Computed values

Calculations on an O atom (bonded to 3 In and 1 Ga; to 2 In and 1 Ga without the defect; 2.46 Å from the defect) at an O vacancy (charge 0; the missing O was bonded to 1 In and 2 Ga; nearest metals Ga at 1.5 Å, In at 1.7 Å, Ga at 2.5 Å, Zn at 3.3 Å and In at 3.4 Å) in a-InGaZnO₄ at a low density of 5.53 g/cm³ with HSE06 on r²SCAN geometries (remark: such values missed their lab check; a learned potential made the glass) yield a NQCC C_Q for ¹⁷O of -2.30 MHz.